DFT results

Calculations on a neutral vacancy on the P sublattice in ordered GaAs0.75P0.25 in P-43m (relative to the pure elements, supercell of 32 atoms) with PET-OMat-S (machine-learned potential) yield a formation energy E_f of 3.15 eV.
Calculations on a neutral O vacancy in SnO2 in P3221 (27-atom cell, Sn-rich) with AM05 (remark: doubtful: it includes the strain energy of another functional's geometry) yield a formation energy E_f of 0.07 eV.
With rev-vdW-DF2, we obtain for a neutral vacancy on the Ge sublattice (next to 1 Cd and 3 Ge) in CdSnGe2Te2 in R3m (relative to the pure elements, supercell of 24 atoms) a formation energy E_f of 1.05 eV.
With SevenNet-l3i5 (machine-learned potential), we obtain for a neutral vacancy on the As sublattice (site 4 of 4) in ordered GaP0.2As0.8 in Cm (relative to the pure elements, supercell of 30 atoms) a formation energy E_f of 2.61 eV.
With r²SCAN+D3(BJ), we obtain for a neutral B self-interstitial in Ga3B2As5 in Cm (relative to the pure elements, supercell of 30 atoms) (remark: doubtful: it includes the strain energy of another functional's geometry) a formation energy E_f of 2.74 eV.
Calculations on a neutral Ni-on-Al antisite (site 2 of 4) in NiCu2Al4 in R3m (relative to the pure elements, supercell of 28 atoms) with MACE-MPA-0 (machine-learned potential) yield a formation energy E_f of -0.71 eV.
Calculations on a neutral vacancy on the Sn sublattice (site 3 of 3) in CdSn5O6 in Pmm2 (relative to the pure elements, supercell of 24 atoms) with MACE-MPA-0 (machine-learned potential) (remark: doubtful: it includes the strain energy of another functional's geometry) yield a formation energy E_f of 2.27 eV.
Calculations on a neutral Pd-on-Co antisite in CoPd in R-3m (palladium-rich, 32 atoms/cell) with PET-OMat-S (machine-learned potential) yield a formation energy E_f of -0.07 eV.
With PBE, we obtain for a neutral vacancy on the Zr sublattice in ordered Hf0.5Zr0.5N in P-6m2 (relative to the pure elements, supercell of 36 atoms) (remark: doubtful: it includes the strain energy of another functional's geometry) a formation energy E_f of 3.66 eV.
Calculations on a neutral vacancy on the Nb sublattice (site 2 of 2) in Nb2MoReS8 in Pmm2 (relative to the pure elements, supercell of 24 atoms) with r²SCAN+rVV10 (remark: doubtful: it includes the strain energy of another functional's geometry) yield a formation energy E_f of 7.88 eV.
With SevenNet-0 (machine-learned potential), we obtain for a neutral vacancy on the Ba sublattice in Ba2OS in R-3m (relative to the pure elements, supercell of 28 atoms) a formation energy E_f of 5.08 eV.
With SevenNet-l3i5 (machine-learned potential), we obtain for a neutral vacancy on the In sublattice in spinel ZnIn2O4 in Fd-3m (relative to the pure elements, supercell of 28 atoms) a formation energy E_f of 7.86 eV.